First-principles data

formula	space group	case	functional	result	observed
Mo5Cr2	Fmmm	+2% biaxial strain in the (001) plane	r2SCAN	density of states within about 0.2 eV of the Fermi level 0.677 states/eV per atom	-
tetragonal Mn2As	P4/nmm, No. 129	ferromagnetic configuration	PBE+rVV10L	density of states within about 0.2 eV of the Fermi level 0.550 states/eV per atom; spin polarisation near the Fermi level -35.77 %; largest spin moment on one atom 2.935 μB	Mn2As (P4/nmm): ordered moment = 3.7 μB (for Mn, site I, neutron diffraction)
tetragonal ordered SnZnSe1.5Te0.5	P4/mmm, No. 123	-	LDA	density of states within about 0.2 eV of the Fermi level 0.219 states/eV per atom	-
WMo6	Fmmm	+1.5% biaxial strain in the (001) plane	PBEsol	density of states within about 0.2 eV of the Fermi level 0.570 states/eV per atom; energy relative to the unstrained cell 9.349 meV/atom; mean in-plane stress, positive in tension 6.604 GPa	-